First-principles data

r²SCAN+rVV10 predicts that zinc on the copper site (Zn_Cu) (site 1 of 2) in monoclinic PdNi4Cu3 in #13 (1 in 12) has a density of states within about 0.4 eV of the Fermi level of 0.864 states/eV per atom, a spin polarisation near the Fermi level of -61.39 %, a net spin moment of the cell of 10.69 μB and a largest spin moment on one atom of 0.735 μB.

r²SCAN predicts that hexagonal Zr4C2AsSe in #187 has a density of states within about 0.4 eV of the Fermi level of 0.368 states/eV per atom.

vdW-DF gives cubic MnAl (manganese aluminum) in #221 a density of states within about 0.4 eV of the Fermi level of 1.081 states/eV per atom, a spin polarisation near the Fermi level of -63.40 % and a largest spin moment on one atom of 2.003 μB. In experiments on MnAl (τ, P4/mmm), the ordered moment is 1.94 μB (for Mn).

r²SCAN gives trigonal UV2O6 in #162 (remark: doubtful) a density of states within about 0.4 eV of the Fermi level of 0.423 states/eV per atom and a spin polarisation near the Fermi level of 99.98 %.

HLE17 predicts that a neutral nickel monovacancy (V_Ni) in hexagonal TiNiSi in #189 (27-atom cell) has a density of states within about 0.4 eV of the Fermi level of 0.767 states/eV per atom.

revTPSS predicts that cadmium on the calcium site (Cd_Ca) in tetragonal CaRhGe3 in #107 (1 in 5) has a density of states within about 0.4 eV of the Fermi level of 0.370 states/eV per atom.

WC predicts that hafnium on the scandium site (Hf_Sc) in hexagonal ScTi3 in #194 (1 in 6) has a density of states within about 0.4 eV of the Fermi level of 1.259 states/eV per atom.

optPBE-vdW predicts that monoclinic Co2Os2Ga in #8 has a density of states within about 0.4 eV of the Fermi level of 1.196 states/eV per atom and an energy of mixing from Os4Ga and Co4Ga in the I4/m structure of -8.608 meV/atom.

r²SCAN predicts that hexagonal ScAuGa in #194 has a density of states within about 0.4 eV of the Fermi level of 0.525 states/eV per atom.

HISS gives a neutral antimony monovacancy (V_Sb) (site 1 of 5) in tetragonal In6AsSb5 in #99 (24-atom cell) a density of states within about 0.4 eV of the Fermi level of 0.344 states/eV per atom.

r²SCAN+SOC predicts that selenium on the phosphorus site (Se_P) in rock-salt scandium monophosphide in #225 (1 in 27) has a density of states within about 0.4 eV of the Fermi level of 0.117 states/eV per atom.

GGA-PBEsol gives monoclinic Ag2Cu3NiSn2 in #6 a density of states within about 0.4 eV of the Fermi level of 0.369 states/eV per atom.